Computed values

PBEsol gives Pb2Cu(OH)4Cl2 [P4mm] a largest transfer integral within the frontier d-band manifold of 0.079 eV, an on-site energy spread within the frontier d manifold of 0.00 eV, a frontier d bandwidth W_d of 0.80 eV and an effective lattice dimensionality set by the strong intersite hopping amplitudes of 2.